* ML NbOI₂ (NbOI₂ structure), +4% in-plane biaxial strain, relaxed starting from a polar phase: LDA (remark: not checked against measurements) 2D stress along the metal–oxygen chain axis (tensile positive) 3.85 N/m, 2D stress along the halide-bridging axis, tensile taken as positive 2.66 N/m